{"formula": "Pd3Al", "sg": "Pm-3m", "case": "at the lattice parameters of Pd3In", "xc": "SCAN", "mean density of states in a window of roughly ±0.2 eV centred on EF [states/eV per atom]": 0.834, "average vF [10⁵ m/s]": 3.386}
{"formula": "CdGeBr6", "sg": "R-3", "xc": "r2SCAN meta-GGA", "remark": "without LO-TO splitting", "highest optical phonon frequency at Γ [cm^-1]": 195}
{"formula": "Ta3V2N5", "sg": "P-6m2", "xc": "DFT (PBEsol)", "heat of formation [eV/atom]": -1.3}
{"formula": "HfPtNiGa", "sg": "P-6m2", "xc": "DFT (PBEsol)", "volume per atom [Å³/atom]": 15}